DFT results

Q: What does optB86b-vdW on r2SCAN geometries give for rhodium impurity atoms dissolved in OsAl [Pm-3m] (rich limits from the elemental reference phases or the onset of spontaneous vacancy formation, neglecting secondary compound phases) (remark: the same calculation in r2SCAN missed its lab check)?
A: The equilibrium activation energy Q for diffusion via Os vacancies in the Os-rich limit, measured from its lowest-energy site is 4.15 eV and the activation energy for Os-vacancy-mediated diffusion at equilibrium under Al-rich conditions, referenced to the most stable site is 3.41 eV.